| crystal | case | method | remark | m*_opt (undoped host + jellium, same hole concentration) [m₀] | unscreened ħω_p (undoped host, same hole concentration in jellium) [eV] |
|---|---|---|---|---|---|
| 2H-MoS2 (P63/mmc) with Sb on 2.08% of the S sites (7.7×10²⁰ cm⁻³) | bulk layered crystal, periodic array of neutral dopants, at the undoped r2SCAN+rVV10 lattice, no spin-orbit coupling | TASK on r2SCAN+rVV10 geometries | the same calculation in HSE06 missed its lab check | 0.824 | 1.13 |